{"compound": "dried amorphous SiO2, with strained, exposed Si and 1.4 free OH per nm²", "system": "O atom (in C4H8O; bonded to C, and to Si of the surface) of reacted butanal (inserted into a surface Si-O bond), coverage 0.69 per nm²", "method": "r2SCAN+rVV10", "remark": "one small patch, and a learned potential made the glass; the surface is metastable, as it has a lower form; other products may be lower", "length of the O–C bond [Å]": 1.43, "O–Si bond length to the surface [Å]": 1.63, "vertical offset Δz from the highest non-H atom of the pre-adsorption surface [Å]": -1.7}